Calculated properties

pristine Mo(110) compared with an amorphous Si3N4 surface carrying 4.3 NH2 and 4.3 NH groups per nm², initial uptake of tricarbonyl(cycloheptatriene)molybdenum after the inhibitor acetylacetone (enol) (100 Pa; a layer with a one-molecule gap in each cell wherever it stays), precursor at 10 Pa by transition-state theory on optB88-vdW//r²SCAN+rVV10 (no better than guessing on published processes) (remark: r2SCAN+rVV10 missed its lab check on sticking probabilities; first steps on ideal surfaces, not a film's selectivity; one patch of a glass that a learned potential made; the limits are for a further step that takes 1 s or no time; the slab has a lower form; this approach missed its lab check on selectivity; uptake on Mo(110) is rough) -> lower limit of log10 of the uptake rate on Mo(110) over that on Si3N4 (150 °C) 2.9, lower limit of log10 of the uptake rate on Mo(110) over that on Si3N4 (250 °C) -0.8, lower limit of log10 of the uptake rate on Mo(110) over that on Si3N4 (350 °C) -3.2, upper limit of log10 of the uptake rate on Mo(110) over that on Si3N4 (150 °C) 12.0, upper limit of log10 of the uptake rate on Mo(110) over that on Si3N4 (250 °C) 10.6, upper limit of log10 of the uptake rate on Mo(110) over that on Si3N4 (350 °C) 9.4